WMoGe$_2$Si$_2$ (C2/m), (1 1 0) surface, t$_{film}$ = 6.1 Å; GGA-PBE; surface energy: 1.83 J m⁻²
A-type yttrium sesquioxide, (0001) surface, t$_{film}$ = 11.6 Å; GGA-PBEsol; ionization potential: 6.39 eV